DFT results

When B2 LaMg [Pm3̄m] is calculated with r²SCAN, the first moment of the normalized lanthanum partial phonon density of states is 76 1/cm and the first moment of the normalized magnesium partial phonon density of states is 175 1/cm. When monoclinic Cs₂NaMn(CN)₆ [P2₁/c] is calculated with r²SCAN, the first moment of the normalized cesium partial phonon density of states is 44 1/cm, the first moment of the normalized sodium partial phonon density of states is 180 1/cm, the first moment of the normalized manganese partial phonon density of states is 306 1/cm, the first moment of the normalized carbon partial phonon density of states is 676 1/cm and the first moment of the normalized nitrogen partial phonon density of states is 491 1/cm. We ran r²SCAN on NiAs-type aluminum monophosphide and found that its first moment of the normalized aluminum partial phonon density of states is 243 1/cm and its first moment of the normalized phosphorus partial phonon density of states is 270 1/cm. We ran r2SCAN+U on double perovskite Ba2NiMoO6 [Fm-3m] and found that its first moment of the normalized barium partial phonon density of states is 113 1/cm, its first moment of the normalized nickel partial phonon density of states is 199 1/cm, its first moment of the normalized molybdenum partial phonon density of states is 275 1/cm and its first moment of the normalized oxygen partial phonon density of states is 404 1/cm. We ran r²SCAN on orthorhombic Dy₂HfS₅ [Pnma] and found that its first moment of the normalized dysprosium partial phonon density of states is 104 1/cm, its first moment of the normalized hafnium partial phonon density of states is 121 1/cm and its first moment of the normalized sulfur partial phonon density of states is 253 1/cm. We ran r²SCAN on half-Heusler HfNiSi and found that its first moment of the normalized hafnium partial phonon density of states is 139 1/cm, its first moment of the normalized nickel partial phonon density of states is 229 1/cm and its first moment of the normalized silicon partial phonon density of states is 311 1/cm. We ran r2SCAN+U on NiCoGeO4 [Imma] and found that its first moment of the normalized nickel partial phonon density of states is 230 1/cm, its first moment of the normalized cobalt partial phonon density of states is 224 1/cm, its first moment of the normalized germanium partial phonon density of states is 293 1/cm and its first moment of the normalized oxygen partial phonon density of states is 473 1/cm. When monoclinic FeSbTe [P2₁/c] is calculated with r²SCAN, the average phonon frequency ⟨ω⟩ is 162 1/cm, the Debye temperature θD from the average phonon frequency is 311 K, the width of the largest phonon bandgap is 26 1/cm, the zero-point energy is 30.1 meV/atom and the isochoric specific heat capacity (298 K) is 0.232 J/(g K). We ran r²SCAN on tetragonal SrMnAsF [P4/nmm] and found that its first moment of the normalized strontium partial phonon density of states is 126 1/cm, its first moment of the normalized manganese partial phonon density of states is 176 1/cm, its first moment of the normalized arsenic partial phonon density of states is 154 1/cm and its first moment of the normalized fluorine partial phonon density of states is 251 1/cm. When rutile-type palladium difluoride [P4₂/mnm] is calculated with r²SCAN, the first moment of the normalized palladium partial phonon density of states is 166 1/cm and the first moment of the normalized fluorine partial phonon density of states is 272 1/cm. When tetragonal Ba₂Mn₃As₂O₂ [I4/mmm] is calculated with r²SCAN, the average phonon frequency ⟨ω⟩ is 179 1/cm, the Debye temperature θD from the average phonon frequency is 344 K, the width of the largest phonon bandgap is 10 1/cm, the zero-point energy is 33.4 meV/atom and the isochoric specific heat capacity (298 K) is 0.336 J/(g K). When FeSb2F8 [P-1] is calculated with r2SCAN+U+rVV10, the first moment of the normalized iron partial phonon density of states is 209 1/cm, the first moment of the normalized antimony partial phonon density of states is 159 1/cm and the first moment of the normalized fluorine partial phonon density of states is 267 1/cm. When double perovskite Ba2ScTaO6 [Fm-3m] is calculated with r²SCAN, the first moment of the normalized barium partial phonon density of states is 107 1/cm, the first moment of the normalized scandium partial phonon density of states is 284 1/cm, the first moment of the normalized tantalum partial phonon density of states is 181 1/cm and the first moment of the normalized oxygen partial phonon density of states is 388 1/cm. We ran r²SCAN on barite (barium sulphate) and found that its first moment of the normalized barium partial phonon density of states is 93 1/cm, its first moment of the normalized sulfur partial phonon density of states is 680 1/cm and its first moment of the normalized oxygen partial phonon density of states is 492 1/cm. When triclinic C₂H₁₂FeN₁₀O₆ [P1̄] is calculated with r2SCAN+rVV10, the average phonon frequency ⟨ω⟩ is 1023 1/cm, the Debye temperature θD from the average phonon frequency is 1963 K, the width of the largest phonon bandgap is 1343 1/cm, the zero-point energy is 190.3 meV/atom and the isochoric specific heat capacity (298 K) is 1.04 J/(g K). When rhombohedral MgMnIn₄S₈ [R3m] is calculated with r²SCAN, the first moment of the normalized magnesium partial phonon density of states is 248 1/cm, the first moment of the normalized manganese partial phonon density of states is 140 1/cm, the first moment of the normalized indium partial phonon density of states is 118 1/cm and the first moment of the normalized sulfur partial phonon density of states is 238 1/cm. When monoclinic KMgTiCl₆ [C2/c] is calculated with r2SCAN+U+rVV10, the first moment of the normalized potassium partial phonon density of states is 113 1/cm, the first moment of the normalized magnesium partial phonon density of states is 238 1/cm, the first moment of the normalized titanium partial phonon density of states is 228 1/cm and the first moment of the normalized chlorine partial phonon density of states is 166 1/cm. We ran r²SCAN on triclinic Ca₃Al₃N₅ [P1̄] and found that its first moment of the normalized calcium partial phonon density of states is 210 1/cm, its first moment of the normalized aluminum partial phonon density of states is 440 1/cm and its first moment of the normalized nitrogen partial phonon density of states is 508 1/cm. When K2Co(HPO3)2·2H2O [C2/m] is calculated with r2SCAN+U, the first moment of the normalized potassium partial phonon density of states is 125 1/cm, the first moment of the normalized cobalt partial phonon density of states is 201 1/cm, the first moment of the normalized hydrogen partial phonon density of states is 1607 1/cm, the first moment of the normalized phosphorus partial phonon density of states is 580 1/cm and the first moment of the normalized oxygen partial phonon density of states is 444 1/cm. We ran r²SCAN on orthorhombic ordered AgSn₀.₅Ge₀.₅S₂ [Pmn2₁] and found that its first moment of the normalized silver partial phonon density of states is 65 1/cm, its first moment of the normalized tin partial phonon density of states is 88 1/cm, its first moment of the normalized germanium partial phonon density of states is 203 1/cm and its first moment of the normalized sulfur partial phonon density of states is 231 1/cm. When tetragonal niobium oxide trichloride (NbOCl₃) [P4̄2₁m] is calculated with r2SCAN+rVV10, the first moment of the normalized niobium partial phonon density of states is 221 1/cm, the first moment of the normalized oxygen partial phonon density of states is 426 1/cm and the first moment of the normalized chlorine partial phonon density of states is 185 1/cm. When rhombohedral Zn₂FeRh₃O₈ [R3̄m] is calculated with r2SCAN+U, the first moment of the normalized zinc partial phonon density of states is 182 1/cm, the first moment of the normalized iron partial phonon density of states is 226 1/cm, the first moment of the normalized rhodium partial phonon density of states is 259 1/cm and the first moment of the normalized oxygen partial phonon density of states is 486 1/cm. We ran r²SCAN on orthorhombic LaIrO₃ [Pnma] and found that its first moment of the normalized lanthanum partial phonon density of states is 134 1/cm, its first moment of the normalized iridium partial phonon density of states is 168 1/cm and its first moment of the normalized oxygen partial phonon density of states is 415 1/cm. When BaCoRhO6 [P1] is calculated with r2SCAN+U, the first moment of the normalized barium partial phonon density of states is 89 1/cm, the first moment of the normalized cobalt partial phonon density of states is 331 1/cm, the first moment of the normalized rhodium partial phonon density of states is 256 1/cm and the first moment of the normalized oxygen partial phonon density of states is 433 1/cm. We ran r2SCAN+U on rhombohedral Fe₃TiSn₂(PO₄)₆ [R3] and found that its average phonon frequency ⟨ω⟩ is 470 1/cm, its Debye temperature θD from the average phonon frequency is 901 K, its width of the largest phonon bandgap is 256 1/cm, its zero-point energy is 87.4 meV/atom and its isochoric specific heat capacity (298 K) is 0.587 J/(g K). When langasite-type Ba₃Zn₃(TeO₆)(PO₄)₂ is calculated with r²SCAN, the first moment of the normalized barium partial phonon density of states is 102 1/cm, the first moment of the normalized zinc partial phonon density of states is 183 1/cm, the first moment of the normalized phosphorus partial phonon density of states is 637 1/cm, the first moment of the normalized tellurium partial phonon density of states is 254 1/cm and the first moment of the normalized oxygen partial phonon density of states is 467 1/cm. When triclinic NH₄ZnBP₂O₈ [P1̄] is calculated with r²SCAN, the first moment of the normalized nitrogen partial phonon density of states is 613 1/cm, the first moment of the normalized hydrogen partial phonon density of states is 1742 1/cm, the first moment of the normalized zinc partial phonon density of states is 189 1/cm, the first moment of the normalized boron partial phonon density of states is 834 1/cm, the first moment of the normalized phosphorus partial phonon density of states is 650 1/cm and the first moment of the normalized oxygen partial phonon density of states is 547 1/cm. When tetragonal BaY₂PtO₅ [P4/mbm] is calculated with r²SCAN, the first moment of the normalized barium partial phonon density of states is 99 1/cm, the first moment of the normalized yttrium partial phonon density of states is 184 1/cm, the first moment of the normalized platinum partial phonon density of states is 159 1/cm and the first moment of the normalized oxygen partial phonon density of states is 388 1/cm. When monoclinic Ge₂P₂S₆ [Pc] is calculated with r2SCAN+rVV10, the first moment of the normalized germanium partial phonon density of states is 122 1/cm, the first moment of the normalized phosphorus partial phonon density of states is 407 1/cm and the first moment of the normalized sulfur partial phonon density of states is 238 1/cm. When Ba3Nb16O23 [Cmmm] is calculated with r²SCAN, the average phonon frequency ⟨ω⟩ is 324 1/cm, the Debye temperature θD from the average phonon frequency is 622 K, the width of the largest phonon bandgap is 15 1/cm, the zero-point energy is 60.3 meV/atom and the isochoric specific heat capacity (298 K) is 0.370 J/(g K). When orthorhombic MnSe₂O₅ [Pbcn] is calculated with r2SCAN+U, the first moment of the normalized manganese partial phonon density of states is 184 1/cm, the first moment of the normalized selenium partial phonon density of states is 245 1/cm and the first moment of the normalized oxygen partial phonon density of states is 409 1/cm. When tetragonal ZnInGaSe₄ [I4̄] is calculated with r2SCAN+rVV10, the first moment of the normalized zinc partial phonon density of states is 143 1/cm, the first moment of the normalized indium partial phonon density of states is 127 1/cm, the first moment of the normalized gallium partial phonon density of states is 177 1/cm and the first moment of the normalized selenium partial phonon density of states is 152 1/cm.